Simulation summary

Na2DyHoS4 (P2/m) by r2SCAN → ΔEf -2.15 eV per atom
VS2 (R3m) by r²SCAN+rVV10 → ΔEf -1.05 eV per atom
CuFe2O4 (P4_122) by r²SCAN+U → ΔEf -1.41 eV per atom; vs experimental value: CuFe2O4 (phase not stated): formation enthalpy = -230.69 kcal/mol (single crystal, 298 K)
BaLaCrTiO6 (Pmma) by r²SCAN+U → ΔEf -3.28 eV per atom
Au8Zn5Ga (I-4) by r2SCAN → ΔEf -0.12 eV per atom
CsCdInBr6 (P312) by r²SCAN+rVV10 → ΔEf -1.25 eV per atom
PdAu3Bi4 (Pmm2) by r2SCAN → ΔEf -0.06 eV per atom
K2CaMgF6 (P4/mmm) by r2SCAN → ΔEf -3.62 eV per atom